Computed values

Pb3As2O8 in C2/m
functional: HSEsol
calculated energy band gap: 4.35 eV

ordered Hf₂Sc₀.₅Ga₀.₅N in P6̄m2
functional: r²SCAN
calculated energy band gap: 0.00 eV